DFT results

## clean (100) surface of TiN, reaction C4H12NSi* + H2 → C4H13NSi + H* at a full inhibitor layer of bis(dimethylamino)dimethylsilane (bound by SiMe2(NMe2)2 → SiC4H12N* + C2H6N*; 1.1 per nm²), cell footprint 1.78 nm²
r2SCAN+rVV10 results
remark: other bonds change too
interatomic distance across the newly formed H–N bond in the relaxed product: 1.03 angstrom

## non-crystalline Si3N4 with 4.3 surface NH2 and 4.3 surface NH per square nanometer, reaction Hthd → thd* + H* (by O-H scission, opening one of the surface's Si-N bonds; Hthd = 2,2,6,6-tetramethyl-3,5-heptanedione (enol)), cell footprint 2.33 nm²
r2SCAN+rVV10 results
remark: its edge-sharing tetrahedra may be unusually reactive; one patch of a glass that a learned potential made; the slab has a lower form
interatomic distance across the newly formed H–N bond in the relaxed product: 1.00 angstrom
interatomic distance across the newly formed O–Si bond in the relaxed product: 1.68 angstrom